Computed values

Formula  Case  Theory  Remark  log₁₀ of the forward rate constant kf (s⁻¹) at 200 °C  log₁₀ of the forward rate constant kf (s⁻¹) at 300 °C  log₁₀ of the forward rate constant kf (s⁻¹) at 400 °C  log10 of the reverse rate constant in s⁻¹ at 300 °C, per site at unit coverages
elementary step CNC(CH2)NC* → CH2CNC* + CN* on Ru(0001) at an O precoverage of 9.8 nm⁻²  supercell area of 1.02 nm²  harmonic transition-state theory on optB88-vdW//rev-vdW-DF2  the same calculation in rev-vdW-DF2 missed its lab check on clean surfaces' barriers  -0.8  1.6  3.3  13.1
the reaction SiC* → C* + Si* on Mo(110)  -  harmonic transition-state theory on optB88-vdW//rev-vdW-DF2  the same calculation in rev-vdW-DF2 missed its lab check on barriers  9.7  10.3  10.7  7.5